Compound & Space group & Case & Theory & Remark & Result & experiment \\
\hline
YAgZnP₂ & P3m1, #156 & - & GGA-PBE & - & electron band mass 0.37 m_0 & - \\
OsSbSe & P2₁/c, #14 & - & GGA-PBEsol & - & cell length a 6.369 angstrom; cell parameter along the b axis 6.294 angstrom; unit-cell edge length c 6.410 angstrom; mass per unit volume 10.98 g/cc; average nearest-neighbor distance 2.500 angstrom; β angle of the conventional unit cell 113.0 ° & density 10.89 g/cm³ (arsenopyrite type, 298 K, X-ray density) \\
hcp Re & P63/mmc & - & PBE+rVV10L & doubtful & mean carrier speed at the Fermi energy 5.022 10⁵ m/s & - \\
K₃BrI₂ & P4/mmm, #123 & - & HSE06@PBE & - & calculated band gap 4.20 eV & - \\
ordered Sc₀.₅Ga₀.₅N & P3m1, #156 & biaxially strained by -1% in the (112̄0) plane & GGA-PBE & - & average volume per atom 13.1 Å3/atom & - \\
ordered Cd₀.₅Mg₀.₅S₀.₅Se₀.₅ & P3m1, #156 & +1% strain applied along the [11̄00] axis & HSE & - & calculated band gap 2.14 eV & - \\
ordered TiGa₀.₅Al₀.₅ & Cmmm, #65 & +1.5% strain applied along the [010] axis & r²SCAN & - & average volume per atom 15.8 Å3/atom & - \\
TiCoIrAl & Pmmm & +1% biaxial strain in the (010) plane & GGA-PBE & - & average volume per atom 13.7 Å3/atom & - \\